compound; symmetry; method; m*_cond (electrons) [m_0]
BiSbS3; #62; a thermal average over PBEsol's bands (fitted to HSE06's, with spin-orbit coupling); 0.50